First-principles data

Task: estimate the DD-RSH-CAM result for Zr on the Al site (Zr_Al) in Ga7AlAs8 in F-43m (chemically ordered alloy).
Answer: nearest-neighbour distance d_NN of Zr (neighbour: As), charge +1 2.57 Å, off-center displacement of Zr (charge state +1) 0.11 Å, nearest-neighbour distance d_NN of Zr (neighbour: As), charge 0 2.60 Å and off-center displacement of Zr (charge state 0) 0.05 Å